DFT results

Y2InN3 (C2/c)
functional: rev-vdW-DF2
remark: doubtful: it includes the strain energy of another functional's geometry
relative energy E_rel (reference: Immm ordering): 1.782 meV/atom

ordered Sn0.75Ge0.25O2 (Pmmm, orthorhombic)
functional: BLYP+D3
remark: doubtful: it includes the strain energy of another functional's geometry
relative energy E_rel (reference: Immm ordering): 18.97 meV/atom

Li2CuO2 (C2/m, monoclinic)
functional: LDA
remark: doubtful
relative energy E_rel (reference: Immm ordering): 123.3 meV/atom

Ge3SiO8 (Pmmm)
functional: PBEsol
remark: doubtful: it includes the strain energy of another functional's geometry
relative energy E_rel (reference: Immm ordering): 9.176 meV/atom

Sc2GaN3 (C2/m)
functional: PET-OMAD-S+D3(BJ) (machine-learned potential)
relative energy E_rel (reference: Immm ordering): -5.648 meV/atom

ZrTa2C3 (C2/m, monoclinic)
functional: SCAN
remark: doubtful: it includes the strain energy of another functional's geometry
relative energy E_rel (reference: Immm ordering): -11.86 meV/atom

Mn2ZnS3 (C2/c, monoclinic)
functional: vdW-DF2
remark: not the ground state; doubtful: it includes the strain energy of another functional's geometry
relative energy E_rel (reference: Immm ordering): -12.70 meV/atom